Simulation summary

At the r2SCAN+rVV10 level, SnTaS3 in #1 shows a mass density of 5.93 g/cm3, a decomposition energy (negative if stable) of 20 meV per atom, a cohesion energy of 5.13 eV per atom and a DOS at the Fermi level of 0.33 per eV per atom.
According to r²SCAN, HfTa2Co2CuInSn2 in #38 has a mass density of 11.80 g/cm3, a cohesion energy of 4.94 eV per atom and a DOS at the Fermi level of 0.55 per eV per atom.
At the r2SCAN+rVV10 level, Mg4Te3Se in P-4m2 shows a mass density of 3.70 g/cm3, a decomposition energy (negative if stable) of 19 meV per atom and a cohesion energy of 3.31 eV per atom.
At the r²SCAN level, Co3Ni2Te in P63/m shows a mass density of 8.57 g/cm3, a decomposition energy (negative if stable) of 89 meV per atom, a cohesion energy of 4.28 eV per atom and a DOS at the Fermi level of 0.58 per eV per atom.